{"formula": "cadmium zinc selenide Cd₃ZnSe₄", "sg": "Pc, monoclinic", "xc": "DFT-LDA", "m_h* (harmonic average over directions) [m0]": 0.130}
{"formula": "chromium manganese telluride CrMn₃Te₄", "sg": "C2/m, monoclinic", "xc": "DFT-LDA", "average volume per atom [Å³ per atom]": 19.1}
{"formula": "mercury zinc sulfide Hg₄ZnS₅", "sg": "R3m, rhombohedral", "xc": "PET-MAD-S 1.6 (machine-learned potential)", "Hill shear modulus [GPa]": 15.44, "polycrystalline Young's modulus (Hill) [GPa]": 42.50, "elastic constant C11 [GPa]": 77.73, "elastic constant C12 [GPa]": 44.87, "elastic constant C13 [GPa]": 42.55, "elastic constant C33 [GPa]": 101.0}
{"formula": "intermetallic PtCu₂Co₂", "sg": "R3m, rhombohedral", "xc": "EAM (force field)", "K_0 [GPa]": 151}
{"formula": "B2 AlCo", "xc": "GGA-PBEsol", "volumetric mass density [g/cm3]": 6.340, "mean nearest-neighbor separation [angstrom]": 2.445, "a-axis length [angstrom]": 2.823, "average distance from the Co site to its 8 nearest neighbors [angstrom]": 2.445, "measured": "density 6.14 g/cm³ (B2, from lattice parameters), a = 2.86 Å (CsCl type)"}
{"formula": "Al₂AsInSb₂", "sg": "P3m1, trigonal", "xc": "GGA-PBEsol", "remark": "doubtful: the gap is so narrow that the bands may be inverted", "average electron effective mass [m0]": 0.03}
{"formula": "Ir2PtCuAl8", "sg": "C222", "case": "+1.2% uniaxial strain along [001]", "xc": "GGA-PBEsol", "E_strain [meV/atom]": 1.020, "σ_uniaxial (tensile > 0) [GPa]": 1.702}
{"formula": "indium aluminum phosphide InAl₃P₄", "sg": "R3m, rhombohedral", "xc": "PET-OMAD-S (machine-learned potential)", "average volume per atom [Å³ per atom]": 21.6}